Computed values

Within BEEF-vdW, a (100)-oriented surface of tetragonal Cu₈In (I4/mmm) (7.8 Å slab) (remark: doubtful: it includes the strain energy of another functional's geometry) is found to have a surface energy of 1.35 J m-2.
A slab model of the (001) surface of Sc₂ZrN₃ (thickness ≈ 10 Å, indexed as {110} in the underlying cubic cell, In substituted for the outermost Sc) was studied in GGA-PBEsol, where its DOS near E_F (about ±0.2 eV) equals 0.245 states/eV per atom.
Within r2SCAN meta-GGA, trigonal Nb₂Si₃C₅ (P3m1) is found to have a cell parameter a of 3.174 Å and a c lattice constant of 13.64 Å.
Within r2SCAN meta-GGA, chalcopyrite ZnSnAs₂ is found to have a bulk elastic modulus of 63 GPa.
Within GGA-PBEsol, a neutral Ca vacancy in SrCaNi4Sn2 (P-6m2) (32-atom cell, from the pure elements) is found to have a formation enthalpy of 3.28 eV.
A neutral magnesium vacancy (V_Mg) in orthorhombic ordered Mg₀.₂₅Cd₀.₅Zn₀.₂₅Te (Pmm2) (supercell size: 32 atoms, reference: pure elements) was studied in vdW-DF2 (remark: doubtful: it includes the strain energy of another functional's geometry), where its formation enthalpy equals 2.84 eV.
Ni substituting for Ti in Ti4Co7Ge6 (Im-3m) (25% Ni) was studied in r2SCAN meta-GGA, where its DOS near E_F (about ±0.4 eV) equals 0.548 states/eV per atom.
Neutral lithium in an interstitial position (Liᵢ) in rhombohedral FrKCl₂ (R3̄m) (supercell size: 28 atoms) was studied in SCAN (remark: doubtful: the moment doesn't fit the electron count, so bands are partly filled on this k-mesh), where its calculated max. energy gap near E_F equals 4.506 eV and its calculated electronic gap between occupied and empty levels equals 0.000 eV.
A neutral palladium vacancy (V_Pd) (site 4 of 4) in tetragonal MgPd₉Cu₂ (P4/mmm) (supercell size: 48 atoms) was studied in r2SCAN meta-GGA, where its mean radial shift ⟨Δr⟩ of the defect's first neighbours (negative if inward) equals -0.048 Å and its largest host-atom relaxation distance equals 0.102 Å.
tetragonal In₄SbSe₃ (I4/mmm) was studied in r2SCAN+D3(BJ), where its DOS near E_F (about ±0.2 eV) equals 0.345 states/eV per atom.
Within HSE06 hybrid DFT, a (100)-oriented surface of tetragonal Pd₇BiTe₂ (I4/mmm) (8.7 Å slab) is found to have a calculated E_gap of 0.00 eV.
Within rev-vdW-DF2, an aluminum substitutional on tin (Al_Sn) (4-fold site) in rhombohedral Pt₂AgSn₄ (R3̄m) (site fraction 1/16) is found to have a DOS near E_F (about ±0.4 eV) of 0.359 states/eV per atom.